Q: What does PBEsol give for BaSrHfTiO6 (F-43m) (remark: doubtful: the cell and its end members may not have kept one structure)?
A: The mixing energy relative to BaSrTi2O6 and BaSrHf2O6 in the R3m structure is 2.324 meV/atom.